Simulation summary

[GGA-PBEsol] C2PSnTa4, (11-20)-cut slab, thickness t ≈ 8 Å (ordered-cell indices), Ge substitution at the outermost Sn sites: mean distance to the nearest neighbour = 2.260 Å, height between the outermost atoms = 6.861 Å, distance from a replaced site to the nearest atom of the rest of the film = 2.803 Å
[r²SCAN] BIr2Zn2(100) (space group P4/mbm, No. 127), 5.7 Å thick: mean distance to the nearest neighbour = 2.177 Å, distance between the film's outermost nuclei = 4.478 Å, shortest distance between two atoms = 1.981 Å
[r²SCAN] Pb3SSe2 (space group C2/c), (010) surface, 6.4 Å film: mean distance to the nearest neighbour = 2.946 Å, distance between the film's outermost nuclei = 4.210 Å, shortest distance between two atoms = 2.913 Å
[r²SCAN] Sr2Cu (space group I4/mcm), (101) surface, 10.3 Å film: mean distance to the nearest neighbour = 2.896 Å, distance between the film's outermost nuclei = 8.762 Å, shortest distance between two atoms = 2.444 Å
[HSE] ordered In0.2Ga0.8P0.2As0.8(11-20) (space group R3m, No. 160), 4.0 Å thick: mean distance to the nearest neighbour = 2.392 Å, distance between the film's outermost nuclei = 2.912 Å, shortest distance between two atoms = 2.289 Å
[r²SCAN] TaCuZn2 (space group P4/mmm), (110) surface, 7.9 Å film: mean distance to the nearest neighbour = 2.567 Å, distance between the film's outermost nuclei = 5.939 Å, shortest distance between two atoms = 2.498 Å
[GGA-PBEsol] KScSe2, (11-20)-cut slab, thickness t ≈ 14 Å (ordered-cell indices), Rb substitution at the outermost K sites: mean distance to the nearest neighbour = 2.765 Å, height between the outermost atoms = 13.13 Å, distance from a replaced site to the nearest atom of the rest of the film = 3.300 Å
[GGA-PBEsol] Ni2W(10-10) (space group P6/mmm, No. 191), 7.0 Å thick: mean distance to the nearest neighbour = 2.379 Å, distance between the film's outermost nuclei = 5.803 Å, shortest distance between two atoms = 2.303 Å
[r²SCAN] Ag3In2Sn2(110) (space group C2/m, No. 12), 9.0 Å thick: mean distance to the nearest neighbour = 2.847 Å, distance between the film's outermost nuclei = 7.229 Å, shortest distance between two atoms = 2.819 Å
[r²SCAN] SbTaTi(001) (space group I4/mmm, No. 139), 21.4 Å thick: mean distance to the nearest neighbour = 2.832 Å, distance between the film's outermost nuclei = 18.76 Å, shortest distance between two atoms = 2.802 Å
[r²SCAN] SiTiZr(100) (space group P4/nmm, No. 129), 5.6 Å thick: mean distance to the nearest neighbour = 2.642 Å, distance between the film's outermost nuclei = 3.921 Å, shortest distance between two atoms = 2.592 Å
[r²SCAN] AlHf2(100) (space group I4/mcm, No. 140), 6.8 Å thick: mean distance to the nearest neighbour = 2.726 Å, distance between the film's outermost nuclei = 4.601 Å, shortest distance between two atoms = 2.621 Å
[r²SCAN] Sr5Au4Ge (space group P4/mmm), (101) surface, 11.0 Å film: mean distance to the nearest neighbour = 3.132 Å, distance between the film's outermost nuclei = 10.36 Å, shortest distance between two atoms = 3.027 Å
[r²SCAN] AlCuNb(110) (space group I4mm, No. 107), 16.2 Å thick: mean distance to the nearest neighbour = 2.561 Å, distance between the film's outermost nuclei = 14.44 Å, shortest distance between two atoms = 2.432 Å
[GGA-PBEsol] In3ScZr3, (0001)-cut slab, thickness t ≈ 12 Å (ordered-cell indices), Cd substitution at the outermost In sites: mean distance to the nearest neighbour = 2.993 Å, height between the outermost atoms = 9.857 Å, distance from a replaced site to the nearest atom of the rest of the film = 3.029 Å
[r²SCAN] GeMo4Si2V(101) (space group I4/mcm, No. 140), 8.6 Å thick: mean distance to the nearest neighbour = 2.520 Å, distance between the film's outermost nuclei = 7.392 Å, shortest distance between two atoms = 2.389 Å
[GGA-PBEsol] CuFeHf2(110) (space group P4/mmm, No. 123), 6.6 Å thick: mean distance to the nearest neighbour = 2.617 Å, distance between the film's outermost nuclei = 4.455 Å, shortest distance between two atoms = 2.505 Å
[r²SCAN] Al4Co2CuRu(100) (space group I4/mmm, No. 139), 9.8 Å thick: mean distance to the nearest neighbour = 2.459 Å, distance between the film's outermost nuclei = 8.033 Å, shortest distance between two atoms = 2.375 Å
[r²SCAN] N2TiV2W(010) (space group Imm2, No. 44), 6.3 Å thick: mean distance to the nearest neighbour = 1.986 Å, distance between the film's outermost nuclei = 4.636 Å, shortest distance between two atoms = 1.946 Å
[GGA-PBEsol] TaRuCo (space group P63/mmc), (10-10) surface, 3.6 Å film: mean distance to the nearest neighbour = 2.326 Å, distance between the film's outermost nuclei = 2.398 Å, shortest distance between two atoms = 2.175 Å
[r²SCAN] MoPt(101) (space group P4/mmm, No. 123), 4.5 Å thick: mean distance to the nearest neighbour = 2.607 Å, distance between the film's outermost nuclei = 2.350 Å, shortest distance between two atoms = 2.563 Å
[r²SCAN] Au2CoLa5(010) (space group Pbam, No. 55), 18.6 Å thick: mean distance to the nearest neighbour = 2.889 Å, distance between the film's outermost nuclei = 17.94 Å, shortest distance between two atoms = 2.659 Å
[r²SCAN] Cu3Si(0001) (space group P6_3/mmc, No. 194), 6.1 Å thick: mean distance to the nearest neighbour = 2.536 Å, distance between the film's outermost nuclei = 4.211 Å, shortest distance between two atoms = 2.531 Å
[HSE] CdKNaS4Sn(100) (space group I-4, No. 82), 7.0 Å thick: mean distance to the nearest neighbour = 2.540 Å, distance between the film's outermost nuclei = 6.230 Å, shortest distance between two atoms = 2.316 Å